Computed values

Q: What does DFT-r2SCAN give for Mg6NiBi2 (P-62m)?
A: The Bader volume averaged over Mg sites is 8.1 Å3, the Bader volume averaged over Ni sites is 50.6 Å3 and the Bader volume averaged over Bi sites is 51.4 Å3.

Task: estimate the DFT-HSE06 result for trigonal lithium lanthanum phosphide Li3LaP2 (P-3m1).
Answer: computed minimum direct energy gap 1.45 eV and computed Eg (with SOC) 1.01 eV

Q: What does DFT-r2SCAN give for tetragonal barium zinc germanide BaZn2Ge2 (P4/nmm)?
A: The n(Ba 5p) per atom summed over filled states is 6.0, the normalized first moment of the occupied Ba 5p projected density of states about EF is -13.48 eV, the n(Zn 3d) per atom summed over filled states is 10, the normalized first moment of the occupied Zn 3d projected density of states about EF is -7.47 eV, the n(Ge 4s) per atom summed over filled states is 1.7 and the normalized first moment of the occupied Ge 4s projected density of states about EF is -8.26 eV.

Task: estimate the r2SCAN+rVV10 shifted to the HSE06 gap result for monoclinic francium vanadium sulfide FrVS2 (C2/c).
Answer: refractive index nb at 589 nm 2.17, refractive index along a* (λ = 589 nm) 2.19 and refractive index n in the crystallographic c direction at λ = 589 nm 2.87

Q: What does r2SCAN+U+rVV10 give for triclinic barium manganese tin fluoride BaMnSn2F8 (P-1)?
A: The magnetic moment per atom is 0.0 μ_B/atom.

Q: What does r2SCAN+U give for monoclinic Mn3In2Sb3O14 (C2/m)?
A: The In-site Vzz is -16.8 ×10²¹ V/m², the In quadrupolar asymmetry parameter ηQ is 0.62, the magnitude of the In quadrupole coupling constant is 313 MHz and the highest In NQR frequency is 50.5 MHz.

Q: What does r2SCAN+rVV10 give for Na5InCl8 (Cmmm)?
A: The n(In 5s) per atom summed over filled states is 0.8, the centroid of the occupied In 5s PDOS (E_VBM = 0) is -5.58 eV, the n(In 5p) per atom summed over filled states is 1.4, the n(Cl 3p) per atom summed over filled states is 5.6 and the centroid of the occupied Cl 3p PDOS (E_VBM = 0) is -1.05 eV.

Task: estimate the DFT-r2SCAN result for tetragonal Eu2H2BrCl (P4mm).
Answer: average Bader charge of Eu 1.50 e, average Bader charge of H -0.70 e, average Bader charge of Br -0.78 e and average Bader charge of Cl -0.82 e